First-principles data

Task: estimate the PBEsol result for the NaCl-type NpTe(110) surface (t_film = 12.9 Å).
Answer: highest spin magnetic moment among all atomic sites 4.078 μB

Q: What does HSE12s give for the WVO4(010) surface (Pmn2_1) (t_film = 9.4 Å)?
A: The E_vac − EF is 6.03 eV.

Q: What does MS1 give for the TlGaSe2(100) surface (I4/mcm) (t_film = 8.0 Å) (remark: doubtful: it includes the strain energy of another functional's geometry)?
A: The γ_surf is 0.13 J m⁻².

Task: estimate the N12-SX result for the In5AlAs6(10-10) surface (P31m) (t_film = 12.7 Å).
Answer: computed VBM–CBM gap 1.58 eV

Q: What does PBEsol give for the BaMgAg(100) surface (I4/mmm) (t_film = 4.7 Å)?
A: The E_vac − EF is 2.60 eV.

Task: estimate the MS2 result for a two-dimensional (2D) nanosheet of SiTe (Cmc2_1) (3 layers thick).
Answer: electron affinity (EA) 3.79 eV

Q: What does HSE06+D3(BJ) give for Te2Br (Pnma)?
A: The computed width of the largest electronic gap close to EF is 0.668 eV and the computed E_gap (HOMO-LUMO) is 0.668 eV.
As measured, Te2Br (phase not stated) has a band gap of 0.6 eV (single crystal, electrical conductivity vs temperature).

Q: What does PBEsol give for a thin film exposing the (10-11) face of Ta5Nb2Ni6 (approximately 8 Å thick, indexed in the ordered unit cell, with V on the outermost Nb sites)?
A: The E_vac − EF is 4.49 eV.

Task: estimate the PBEsol result for the SrLaAu3(110) surface (Cmcm) (t_film = 7.9 Å).
Answer: γ_surf 0.90 J m⁻²

Task: estimate the r2SCAN result for HfZr2NbN4 (R-3m).
Answer: volume 11.6 Å³/atom

Task: estimate the rev-vdW-DF2 result for Ga substituting for Sn (14-fold site) in Nb4Sn3 (I4/mmm) (1 in 15).
Answer: average DOS within approximately ±0.4 eV of the Fermi level 0.587 states/eV per atom

Q: What does LDA give for Br substituting for S (site 3 of 3) in a sheet of N2S3Cl2 (1 in 15) (remark: doubtful)?
A: The electron affinity (EA) is 5.38 eV.

Q: What does PBEsol give for the (100) surface of InGa4Al (C2/m) (13.5 Å film)?
A: The γ_surf is 0.55 J m⁻².

Task: estimate the r2SCAN result for V5Se3S (Cm).
Answer: density 6.270 g/cm³, avg. NN distance rNN 2.425 Å, cell parameter a 12.91 Å, b-axis length 3.290 Å, length of lattice vector c 9.080 Å and angle between the a and c axes of the conventional cell 134.0 °

Task: estimate the MACE-MPA-0 (machine-learned potential) result for the (110) surface of Pt4NiAg (P4/mmm) (5.8 Å film).
Answer: γ_surf 1.73 J m⁻²

Q: What does LDA give for SrNi2Ga2 (Fddd)?
A: The average DOS within approximately ±0.2 eV of the Fermi level is 0.590 states/eV per atom.

Q: What does HSEsol give for C at the N position (C_N) (site 1 of 5) in ordered Hf0.75Ti0.25N (C2/m) (substitution level 1/24)?
A: The average DOS within approximately ±0.4 eV of the Fermi level is 0.289 states/eV per atom.

Q: What does r²SCAN+D3(BJ)-ATM give for Bi at the Te position (Bi_Te) (site 4 of 5) in Pt5S2Se3Te5 (P3m1) (substitution level 1/15)?
A: The energy of substitution is 0.03 eV.

Q: What does HSE06 give for the Mg4Rh2PtAu(10-10) surface (R-3m) (t_film = 5.1 Å)?
A: The average DOS within approximately ±0.2 eV of the Fermi level is 0.358 states/eV per atom.

Task: estimate the LDA result for a two-dimensional (2D) nanosheet of Hf2TaSe3Te3 (Cm) (1-layer).
Answer: E_vac − EF 4.95 eV

Q: What does MS2 give for La2Cu3CdSn4 (P-4m2)?
A: The volume is 21.9 Å³/atom.

Q: What does r2SCAN give for Al4N2AsP (Cc)?
A: The density is 3.342 g/cm³, the avg. NN distance rNN is 2.026 Å, the cell parameter a is 6.906 Å, the b-axis length is 12.49 Å, the length of lattice vector c is 6.554 Å and the angle between the a and c axes of the conventional cell is 121.8 °.

Task: estimate the PET-MAD-S 1.6 (machine-learned potential) result for Tl2HgBr4 (C2/m).
Answer: GH 5.60 GPa, Hill-averaged Young's modulus 14.44 GPa, isotropic Poisson ratio (VRH) 0.290, longitudinal sound velocity vl (polycrystalline) 1.728 km s⁻¹, polycrystalline transverse sound velocity 0.941 km s⁻¹ and Debye characteristic temperature from elastic data 95.66 K

Task: estimate the r²SCAN+D3(BJ) result for NaCd4As3 (R-3m).
Answer: computed VBM–CBM gap 0.00 eV

Q: What does PBEsol give for LiLaAu2Zn2 (C2/m)?
A: The average DOS within approximately ±0.4 eV of the Fermi level is 0.520 states/eV per atom, the GH is 20.92 GPa, the Hill-averaged Young's modulus is 57.80 GPa, the isotropic Poisson ratio (VRH) is 0.381, the longitudinal sound velocity vl (polycrystalline) is 3.362 km s⁻¹ and the polycrystalline transverse sound velocity is 1.473 km s⁻¹.

Q: What does PET-OMAD-S (machine-learned potential) give for the ordered Mg0.25Zn0.75S(010) surface (Cm) (t_film = 3.8 Å)?
A: The γ_surf is 0.42 J m⁻².

Q: What does PBEsol give for P at the Si position (P_Si) (site 5 of 5) in ordered Ge2.5Si2.5C (P1) (substitution level 1/10)?
A: The average DOS within approximately ±0.4 eV of the Fermi level is 0.234 states/eV per atom.

Task: estimate the HSE06 result for Fe at the In position (Fe_In) (next to 4 Sb) in In5P2AsSb2 (F222) (substitution level 1/15).
Answer: computed E_gap (HOMO-LUMO) 0.000 eV, total spin magnetic moment of the cell 3 μB and highest spin magnetic moment among all atomic sites 3.330 μB

Task: estimate the PBEsol result for Sc5Co4Ni (P4/mmm).
Answer: average DOS within approximately ±0.4 eV of the Fermi level 0.573 states/eV per atom, spin polarisation of the electronic states near the Fermi level 11.18 % and highest spin magnetic moment among all atomic sites 0.494 μB

Q: What does HSE06 give for Si at the In position (Si_In) (site 1 of 2) in Sc12In3Sn (P4/mmm) (substitution level 1/6) (remark: doubtful: the average over energy may be far from the value at the Fermi level itself, and can even change the other way)?
A: The average DOS within approximately ±0.4 eV of the Fermi level is 1.220 states/eV per atom.

Q: What does r2SCAN give for Ba at the K position (Ba_K) (site 2 of 3) in K5F4Cl (R-3m) (substitution level 1/15)?
A: The cell parameter a is 3.945 Å, the length of lattice vector c is 48.78 Å, the average bond length at the dopant site (6 nearest neighbors) is 2.836 Å and the relative change in volume per atom is 4.976 %.

Task: estimate the HSEsol result for a thin film exposing the (010) face of CaMgO2 (≈9-Å-thick layer).
Answer: computed lowest direct band-gap energy E_dir 4.308 eV